DFT results

We ran r²SCAN on Va_Ge^0 (site 1 of 3) in Sn2Ge3Si7 (P3m1) (36-atom cell, μi = μi(pure element)) and found that its ΔEf is 3.42 eV. We ran rVV10 on GeBiInTe4 (R3m) (remark: doubtful: the gap is so narrow that the bands may be crossed or inverted) and found that its calculated minimum direct band gap is 0.714 eV. We ran PBEsol on the TaMoC2(100) surface (Imm2) (film thickness 5.9 Å) and found that its work function is 4.16 eV. When Va_Se^0 in disodium selenate (Fddd) (28-atom cell, μi = μi(pure element)) is calculated with PBE, the ΔEf is 10.42 eV. When the (110) surface of Sc3InN4 (P4/mmm) (4.6 Å film) is calculated with PBE, the calculated minimum direct band gap is 0.989 eV. We ran rev-vdW-DF2 on the ordered TiSi0.5Ge1.5(100) surface (C2) (film thickness 4.3 Å) and found that its N(E) within ~0.2 eV of EF is 0.786 states/eV per atom. We ran PBE on Si_I in lithium iodate (P6_3) (substitution level 1/6) and found that its unit-cell parameter a is 5.443 Å, its c-axis lattice parameter is 5.276 Å, its mean dopant–neighbour distance over the 3 closest atoms is 1.585 Å and its lattice volume change on a per-atom basis is -2.895 %. We ran LDA on the Cd3MgZn2O6(10-10) surface (P31m) (film thickness 5.1 Å) (remark: doubtful: it includes the strain energy of another functional's geometry) and found that its E_surf is 1.16 J/m^2.